DFT results

Calculations on a surface Mo atom (bonded to 10 Mo, and to 2 Cl and W of the adsorbate; 0.2 Å above the adsorbate-free surface's top heavy atom) beside reacted WCl6 (split into Cl2W (on Mo) and 4 × Cl (on Mo)) on clean Mo(110) (adsorbed at an areal density of 0.89/nm²) with r²SCAN on r²SCAN+rVV10 geometries (remark: other products may be lower) yield a ground-state Bader charge of Mo of 0.30 e and a Bader charge on Mo in the core-hole state, including the charge of the hole of -0.13 e.